- gaseous MoCl3(NCMe)⁻, triplet, rearranged, anion of: (acetonitrile)trichloromolybdenum: r2SCAN-D4//ωB97X-D3(BJ) electronic energy of the quintet relative to the triplet 0.40 eV
- BN (space group F-43m), Sn on B's site, charge +1: PBEsol (partly with r2SCAN force constants) + T-matrix (remark: not checked against measurements; the defect's scattering is probably a little low; a charged defect's resonance can depend on the cell's size; from a small supercell, whose images affect the defect strongly) lowest resonant phonon-scattering frequency (sharp or broad, from the scattering phase shifts) 5.4 THz
- HfO2 (space group Pca2_1, orthorhombic), (Y(Hf) + Ti(Hf)) complex, charge 0, spin 1/2, about C1 symmetry, nucleus: Y with 7 O at 2.14 to 2.55 Å, part of the defect, 4.67 Å from the atom with the most spin: HSE06 (remark: hardly checked against measurements for such a metal; a lower, rearranged state exists; the electron may be partly the host's own; the isotropic part lacks core polarization) principal ⁸⁹Y hyperfine value (smallest in size) -0.50 MHz, principal ⁸⁹Y hyperfine value (middle in size) -0.52 MHz, principal ⁸⁹Y hyperfine value (largest in size) -3.64 MHz
- reactant complex of the gas-phase ligand exchange Ru(acac)2(CO)2 + AlCl3 → Ru(acac)Cl(CO)2 + Al(acac)Cl2, singlet; acac: acetylacetonate: PW6B95-D3(BJ)//ωB97X-D3(BJ) (remark: not checked against measurements) enthalpy at 298 K relative to the separated reactants -144.9 kJ/mol
- a-InGaO (In:Ga = 1:1), O atom (bonded to 2 In and 1 Ga at 1.82 to 2.12 Å), no defects, quench #7: HSE06 on r2SCAN geometries (remark: such values missed their lab check; a learned potential made the glass) quadrupole coupling C_Q of ¹⁷O 4.97 MHz
- Al4Sb3As (space group P-43m), Se on As's site, an ordered alloy: r2SCAN+rVV10 with HSE06 band edges + a hydrogenic model with r2SCAN's band mass (remark: spin-orbit coupling matters here, and is left out; this method missed its lab check) transition level above valence band (+1/0) 1.40 eV, transition level below conduction band (+1/0) 0.02 eV
- otherwise clean GaN(10-10), reaction SiH2Cl2(g) + NH2* → NH(SiH2Cl)* + HCl(g) (exchange with a surface group; the two bonds swap partners) at a surface Ga atom, a neighbouring N bears H, 1.32 nm² cell: RPBE//r2SCAN+rVV10 (remark: not checked against measurements; a barrierless path may exist; a lower path may exist) activation barrier (from an intermediate) 1.32 eV, transition-state energy (relative to the separated reactants) 0.23 eV, reverse barrier (from an intermediate) 0.99 eV, overall barrier (largest rise from any state to a later one, desorption included) 1.32 eV
- the first transition state in the aqueous oxidation of the Ge-Si bond of GeH2(SiH3)-SiH3 (a cluster model of SiGe) by H2O2, 1 further explicit water, etchant at 1 mol/L, multistep oxidation; at this point: Si-O forms: B3LYP-D4/C-PCM Ge-Si distance (bond to the leaving group) 2.395 Å, magnitude of the imaginary frequency 92 cm-1